[r2SCAN+rVV10] α-cristobalite SiO2(101) with 4.9 single silanols per nm², gain peak (mostly the rock of CH3 bonded to O) in the infrared difference spectrum (after less before, reacting groups only, field normal to the surface, 20 cm-1 line width) of the step O-H* + Si(nPr)(OMe)3 → O-Si(OMe)3* + C3H8, 1.6 nm² cell (remark: not checked against measurements; the product may have lower forms): IR intensity gain per cell, expressed as a single line of equal peak height = 4.1 km/mol
[r2SCAN+rVV10] hydroxylated m-HfO₂(-111) with 2.3 terminal and 2.3 bridging OH groups per nm², gain peak (mostly the C-H stretch of CH2 bonded to Al and C) in the infrared difference spectrum (after less before, reacting groups only, field normal to the surface, 20 cm-1 line width) of the step O-H* + AlEt3 → O-AlEt2* + C2H6, 1.3 nm² cell (remark: not checked against measurements; the product may have lower forms): IR intensity gain per cell, expressed as a single line of equal peak height = 17 km/mol
[r2SCAN+rVV10] pristine Ru(0001) slab, gain peak (mostly the C-C stretch of CH bonded to two C and Ru) in the infrared difference spectrum (after less before, reacting groups only, field normal to the surface, 20 cm-1 line width) of the step RuCp2 → Ru(C5H5)* + C5H5*, 1.0 nm² cell (remark: not checked against measurements; the product may have lower forms): IR intensity gain per cell, expressed as a single line of equal peak height = 3.5 km/mol
[r2SCAN+rVV10] bare (0001) surface of β-Si₃N₄, gain peak (mostly the rock of CH3 bonded to N) in the infrared difference spectrum (after less before, reacting groups only, field normal to the surface, 20 cm-1 line width) of the step SiMe3(NMe2) → SiMe3* + NMe2*, 1.5 nm² cell (remark: not checked against measurements; the product may have lower forms): IR intensity gain per cell, expressed as a single line of equal peak height = 20 km/mol
[r2SCAN+rVV10] a-InGaZnO₄ terminated by OH at an areal density of 6.9 nm⁻², gain peak (mostly the bend of OH bonded to Al, Ga and In) in the infrared difference spectrum (after less before, reacting groups only, field normal to the surface, 20 cm-1 line width) of the step O-H* + O-AlMe2* → (O)2AlMe* + CH4 (earlier: AlMe3 monomer binds at O-H and loses Me as CH4), 1.2 nm² cell (remark: not checked against measurements; one small patch, and a learned potential made the glass; noisy force constants; the product may have lower forms): IR intensity gain per cell, expressed as a single line of equal peak height = 27 km/mol